Computed values

With r2SCAN+D3(BJ), we obtain for AgGaSiSe4 [I-4, no. 82] an E_form of -0.52 eV atom⁻¹. With DFT-LDA, we obtain for Sr2IrPtN2 [Pmmm, no. 47] an E_form of -0.86 eV atom⁻¹. With PET-MAD-S 1.6 (machine-learned potential), we obtain for GaIn2As2Sb [P3m1] an E_form of -0.28 eV atom⁻¹. With HSE, we obtain for Ti2Se3 [R-3c, no. 167] an E_form of -1.29 eV atom⁻¹. With r²SCAN, we obtain for SrRhCl6 [R-3m, no. 166] (remark: doubtful: it relaxed to a cell whose proportions differ from the given one's by over 8%) an E_form of -1.41 eV atom⁻¹. With HSE, we obtain for CsRbGeBrCl3 [Imm2, no. 44] an E_form of -1.52 eV atom⁻¹. Calculations on Ta2NbMoP4 [P3m1, no. 156] with r²SCAN yield an E_form of -0.95 eV atom⁻¹. With r2SCAN+D3(BJ), we obtain for AsP5 [Cm, no. 8] an E_form of 0.03 eV atom⁻¹. With SevenNet-l3i5 (machine-learned potential), we obtain for Mn2GeSe4 [I-42m, no. 121] (remark: doubtful: it relaxed to a cell whose proportions differ from the given one's by over 8%) an E_form of -0.36 eV atom⁻¹. Calculations on CaLa2Ga [P4mm, no. 99] with r²SCAN yield an E_form of -0.26 eV atom⁻¹. Calculations on ordered Cs0.5Na0.5InBr2 [P2/m, no. 10] with HSE yield an E_form of -1.24 eV atom⁻¹. With vdW-DF3-opt1, we obtain for NbIr2Al [Fm-3m, no. 225] an E_form of -0.51 eV atom⁻¹.